Q: What does rev-vdW-DF2 give for RhH(PF3)3 adsorbed on the Al/Rh-terminated RhAl(110) surface (remark: some starts fell apart, so it may be short-lived)?
A: The shortest bond from adsorbate Rh to surface Al is 2.56 Å, the shortest bond from adsorbate Rh to surface Rh is 2.90 Å, the shortest bond from adsorbate P to surface Rh is 2.48 Å, the shortest bond from adsorbate H to surface Rh is 1.73 Å, the longest Rh-P bond length within the adsorbate is 2.31 Å and the longest F-P bond length within the adsorbate is 1.63 Å.